crystal  system  method  remark  result
amorphous InGaZnO4 of low density (4.75 g/cm³)  O atom (bonded to 2 In and 1 Ga; 3.07 Å from the defect) at an O vacancy (charge +2; the missing O was bonded to 3 In and 1 Ga; nearest metals In at 2.4 Å, In at 2.6 Å, Ga at 2.7 Å, In at 3.0 Å and Zn at 3.6 Å)  LAK on r2SCAN geometries  such values missed their lab check; a learned potential made the glass; the structure isn't a minimum in HSE06; includes a lasting rearrangement of the glass  electric quadrupole coupling constant C_Q of the O-17 nucleus 2.68 MHz
Cl replacing Si at the (103)[010] STGB in C11b MoSi₂  0.99 nm² per solute atom  DFT-r2SCAN  not checked against measurements  Rice-Wang strengthening energy per solute atom (positive = strengthening, negative = embrittling), solute left at its as-cleaved site -3.68 eV; areal change in separation energy caused by the solute, with no solute rearrangement to other sites on the fracture surface -0.59 J/m2; as-cleaved fracture-surface segregation energy relative to substitutional solute in bulk MoSi₂ (negative = attractive) -5.10 eV